Simulation summary

* Hf2AlC MAX phase in P63/mmc: HSE06 theoretical E_g 0.00 eV
* Pt4Ta(100) slab in I4/m, 12.5 Å thick: HSE06 theoretical E_g 0.00 eV
* AlGe2MgY in P3m1: HISS theoretical E_g 0.00 eV
* SiTe in C2, two-dimensional crystal, 2-layer-thick film: r²SCAN+D3(BJ) theoretical E_g 0.67 eV; vs measured: bulk SiTe (amorphous): optical gap = 1.24 eV (mobility edge to mobility edge transition, pump-probe reflectivity)
* AsBa2H2Mg2P in P31m: HSE06 theoretical E_g 2.54 eV
* RbAgHgTe2 in C2/m: HSE06 theoretical E_g 0.89 eV
* Au2PdSn4 in C2/m: SG4 theoretical E_g 0.00 eV
* As4GaIn4Sb(010) slab in Cm, 4.3 Å thick: HISS theoretical E_g 2.24 eV
* Ag2Au5Cu(100) slab in I4/mmm, 4.0 Å thick: PBEsol theoretical E_g 0.00 eV
* TaWGe in P-62m, (10-10) surface, 6.1 Å film: HSE06 theoretical E_g 0.00 eV
* InScSr(100) slab in P4/nmm, 4.9 Å thick: rMS-RPBEl (remark: doubtful: the gap is so narrow that the bands may be crossed or inverted) theoretical E_g 0.05 eV
* Zr4N5, (100) film, about 11 Å thick, with P for the outermost N: HSE06 theoretical E_g 0.00 eV